First-principles data

compound, space group, system, method, result
Ti5Ni7, P-3m1, -, DFT-r2SCAN, lattice parameter a 4.783 angstrom; lattice constant c 7.726 angstrom
Fe2 Ni7, P-31m, "Pd_Ni (next to 6 Fe and 6 Ni), 1 out of 21", DFT-r2SCAN, lattice parameter a 4.335 angstrom; lattice constant c 6.090 angstrom; mean dopant–neighbour distance over the 12 closest atoms 2.543 angstrom; per-atom volume change ΔV/V_0 1.874 %
Y3MoC3, Cmcm, "La substituting for Y (site 1 of 2), 8.33% La", DFT-r2SCAN, lattice parameter a 8.880 angstrom; unit cell dimension b 10.57 angstrom; lattice constant c 5.197 angstrom; mean dopant–neighbour distance over the 5 closest atoms 2.667 angstrom; per-atom volume change ΔV/V_0 1.412 %
Hf4 Pd1 Pt1, P4/mmm, "Ti_Hf (next to 9 Hf, 1 Pd and 4 Pt), 2.78% Ti doping", DFT-r2SCAN, lattice parameter a 3.285 angstrom; lattice constant c 10.66 angstrom; mean dopant–neighbour distance over the 14 closest atoms 3.092 angstrom; per-atom volume change ΔV/V_0 -0.456 %
Hf4Ru5Zn, P4/mmm, -, DFT-r2SCAN, lattice parameter a 3.216 angstrom; lattice constant c 15.63 angstrom
Mo2 Ni1 Ru1, -, "thin film exposing the (100) face, approximately 8 Å in thickness, {110}-oriented with respect to the parent tetragonal axes", DFT-PBEsol, lattice parameter a 3.783 angstrom; unit cell dimension b 7.563 angstrom; mean nearest-neighbour (NN) spacing 2.564 angstrom; height difference Δz between the highest and lowest atoms 5.524 angstrom
Mo3 Ta1 W1, I4mm, "vanadium dopant on a tungsten site, 1 out of 5", DFT-r2SCAN, lattice parameter a 3.169 angstrom; lattice constant c 15.93 angstrom; mean dopant–neighbour distance over the 8 closest atoms 2.725 angstrom; per-atom volume change ΔV/V_0 -0.623 %
Hf3ZrS8, -, "Se substituting for S (next to 2 Hf and 1 Zr) in a sheet, 1 in 24", DFT-HSE06, lattice parameter a 7.288 angstrom; height difference Δz between the highest and lowest atoms 3.073 angstrom; mean dopant–neighbour distance over the 3 closest atoms 2.675 angstrom; change in the in-plane area per atom 0.260 %
Lu1 Po1, Fm-3m, "La_Lu, 1 out of 16", DFT-r2SCAN, lattice parameter a 6.244 angstrom; mean dopant–neighbour distance over the 6 closest atoms 3.242 angstrom; per-atom volume change ΔV/V_0 1.570 %
Ca9 O2 Sn3, P-3m1, "Cd_Ca (14-fold site), 1 out of 18", DFT-r2SCAN, lattice parameter a 6.900 angstrom; lattice constant c 8.444 angstrom; mean dopant–neighbour distance over the 2 closest atoms 2.675 angstrom; per-atom volume change ΔV/V_0 0.011 %
Bi2 O2 Se1, I4/mmm, "S_Se, 1 out of 5", DFT-HSE06, lattice parameter a 3.866 angstrom; lattice constant c 12.19 angstrom; mean dopant–neighbour distance over the 20 closest atoms 3.518 angstrom; per-atom volume change ΔV/V_0 -0.952 %
P1 Sc2 Te2, -, freestanding sheet, DFT-r2SCAN, lattice parameter a 3.804 angstrom; height difference Δz between the highest and lowest atoms 6.868 angstrom